Q: What does DFT-PBEsol give for RuMgGe2O6 (C2/m) (on the lattice of MgRuPb2O6)?
A: The lowest optical phonon frequency at Γ (imaginary shown as negative) is -73.72 cm⁻¹.

Q: What does DFT-PBEsol give for PtAg3Zn4 (P4/mmm)?
A: The lowest optical phonon frequency at Γ (imaginary shown as negative) is 49.44 cm⁻¹.

Q: What does PET-MAD-S 1.6 (machine-learned potential) give for BaB2SiO6 (R-3)?
A: The bulk modulus K is 127 GPa.

Q: What does r2SCAN+rVV10 give for GeSb4STe6 (P-3m1)?
A: The lowest optical phonon frequency at Γ (imaginary shown as negative) is 14.08 cm⁻¹.